[optB88-vdW//rev-vdW-DF2] the reaction SiH2OH* → SiH2* + OH* on Ru(10-15) (remark: not checked against measurements; a bond is so stretched that an adsorbate may be little more than its pieces): ΔE_rxn (species adsorbed separately) = -0.02 eV